DFT results

## Nb$_{2}$TiVO$_{8}$ (Cm, #8)
LDA results
density of states within about 0.4 eV of the Fermi level: 0.441 states/eV per atom
spin polarisation near the Fermi level: 45.82 %
largest spin moment on one atom: 1.219 μB

## Co$_{3}$Ni$_{2}$Si$_{10}$ (Immm, #71), uniaxial strain ε = +2.4% along [100]
PBE results
density of states within about 0.4 eV of the Fermi level: 0.230 states/eV per atom
energy relative to the unstrained cell: 4.937 meV/atom
uniaxial stress, positive in tension: 5.039 GPa